Calculated properties

PtMn (P4/mmm), +3% uniaxial strain along [001] by PBE => net magnetic moment μ 0.00 μ_B/atom
Sc₂GaAlN₄ (Cm, monoclinic) by PBE => volumetric mass density 4.830 g/cm3, mean nearest-neighbour distance 2.123 Å, cell parameter a 10.22 Å, cell length b 3.084 Å, cell length c 5.360 Å, angle β between the conventional lattice vectors a and c 99.18 deg
Hf₂ZrSnS₈ (R3m, rhombohedral) by SevenNet-l3i5 (machine-learned potential) => bulk modulus B0 63 GPa
WNi₂Cu (Fm3̄m, cubic) by PET-OMat-S (machine-learned potential) => C11 220.8 GPa, C12 240.4 GPa, C44 122.5 GPa
HfZr₂SnO₈ (Amm2, orthorhombic), (010) plane strained biaxially by +1% by PBE => cell parameter a 3.625 Å, cell length b 7.207 Å, cell length c 10.79 Å, volumetric mass density 7.160 g/cm3, mean nearest-neighbour distance 2.055 Å, distance from tin to the closest atom in its first coordination shell 2.044 Å
Al2GaP2As (Cm) by PET-OMat-S (machine-learned potential) => formation energy -0.50 eV atom⁻¹
MgGeO₂ (P4/nmm, tetragonal) by LDA => formation energy -1.71 eV atom⁻¹
KLiTa2O6 (Pmm2), -1.6% uniaxial strain along [010] by PBE => atomic volume 12.9 A^3/atom
AlB₅As₆ (Pm, monoclinic) by GFN1-xTB (tight binding) (remark: doubtful: the gap is so narrow that the bands may be inverted) => direction-averaged hole mass mh (harmonic mean) 0.250 m_e
CrNbSe₄, 2D sheet, in-plane εxx = εyy = +2.4% by HSE06 => calculated band-gap energy 0.00 eV
HfMo₃S₈ (P6̄m2, hexagonal) by PBE => calculated band-gap energy 0.00 eV
NaLaTi₂O₆ (P4/mmm, tetragonal), (110) in-plane biaxial strain of +2%, no out-of-plane cell relaxation by r2SCAN => elastic strain energy 12.35 meV atom⁻¹, average in-plane normal stress (+ tensile, − compressive) 8.499 GPa